Calculated properties

amorphous Te$_{0.73}$Ga$_{0.22}$Ge$_{0.05}$ was studied in r2SCAN with HSE06's shift (remark: a learned potential made the glass; this method failed a lab check: Tauc gap, between like materials), where its calculated Tauc band gap equals 0.753 eV.
Within r2SCAN+rVV10, amorphous Ta$_{0.37}$Hf$_{0.36}$Sc$_{0.27}$O$_{x}$ (remark: a learned potential made the glass) is found to have a material density of 7.483 g/cm3, a Young's modulus (Y) of 118 GPa, an average number of nearest neighbors per cation of 6.03, a mean nearest-neighbour bond distance of 2.060 Å and an E$_{form}$ of -3.45 eV atom⁻¹.
amorphous SiCNH (atomic ratio Si:C:N:H = 64:20:8:8, 2.580 g/cc) was studied in r2SCAN with HSE06's shift (remark: a learned potential made the glass; this method failed a lab check: refractive index), where its n(633 nm) equals 3.373.
amorphous As28Ge21Sb21Se30 was studied in r²SCAN (remark: a learned potential made the glass), where its low-frequency dielectric constant equals 20.6.
Within r²SCAN, amorphous In54Zn29W11Sn6 oxide (remark: a learned potential made the glass) is found to have a low-frequency dielectric constant of 16.2.
amorphous Ge34Sb12Se54 was studied in r2SCAN+rVV10 (remark: a learned potential made the glass), where its material density equals 4.790 g/cm3, its Young's modulus (Y) equals 21.6 GPa, its average coordination number equals 2.82, its mean nearest-neighbour bond distance equals 2.500 Å and its E$_{form}$ equals -0.145 eV atom⁻¹.
amorphous Ga28Ge22Se35Te15 was studied in r2SCAN with HSE06's shift (remark: a learned potential made the glass), where its n(1550 nm) equals 3.379.
Within r²SCAN, amorphous Hf$_{0.73}$Al$_{0.27}$O$_{x}$ (remark: a learned potential made the glass) is found to have a low-frequency dielectric constant of 16.0.
amorphous lanthanum silicon oxynitride (La$_{0.89}$Si$_{0.11}$O$_{0.745}$N$_{0.54}$) was studied in r2SCAN with HSE06's shift (remark: a learned potential made the glass), where its calculated Tauc band gap equals 2.95 eV and its n(633 nm) equals 2.369.
Within r2SCAN+rVV10, amorphous In$_{0.77}$Mg$_{0.16}$Al$_{0.07}$O$_{x}$ (remark: a learned potential made the glass) is found to have a material density of 6.205 g/cm3, a Young's modulus (Y) of 114 GPa, an average number of nearest neighbors per cation of 5.38, a mean nearest-neighbour bond distance of 2.118 Å and an E$_{form}$ of -2.02 eV atom⁻¹.
amorphous Al$_{0.77}$La$_{0.18}$Zr$_{0.05}$O$_{x}$ was studied in r2SCAN+rVV10 (remark: a learned potential made the glass), where its material density equals 4.011 g/cm3, its Young's modulus (Y) equals 129 GPa, its average number of nearest neighbors per cation equals 5.07, its mean nearest-neighbour bond distance equals 2.013 Å and its E$_{form}$ equals -3.36 eV atom⁻¹.
amorphous Si$_{0.59}$Y$_{0.24}$Al$_{0.17}$O$_{x}$ was studied in r2SCAN+rVV10 (remark: a learned potential made the glass), where its material density equals 3.212 g/cm3, its Young's modulus (Y) equals 87.7 GPa, its average number of nearest neighbors per cation equals 4.64, its mean nearest-neighbour bond distance equals 1.886 Å and its E$_{form}$ equals -3.22 eV atom⁻¹.
Within r2SCAN+rVV10, amorphous La57Mg43 oxide (remark: a learned potential made the glass) is found to have a material density of 5.385 g/cm3, a Young's modulus (Y) of 92.9 GPa, an average number of nearest neighbors per cation of 5.68, a mean nearest-neighbour bond distance of 2.311 Å and an E$_{form}$ of -3.31 eV atom⁻¹.
amorphous Al$_{0.57}$Si$_{0.43}$O$_{x}$ was studied in HSE06 (remark: a learned potential made the glass), where its calculated bandgap energy with band tails included equals 5.64 eV.
Within r2SCAN with HSE06's shift, amorphous Zr$_{0.59}$Al$_{0.34}$Ta$_{0.07}$O$_{x}$ (remark: a learned potential made the glass) is found to have a calculated Tauc band gap of 5.20 eV and a n(633 nm) of 2.027.
Within r²SCAN, amorphous hafnium zirconium silicon oxynitride (Hf$_{0.61}$Zr$_{0.23}$Si$_{0.16}$O$_{1.021}$N$_{0.653}$) (remark: a learned potential made the glass) is found to have a low-frequency dielectric constant of 22.0.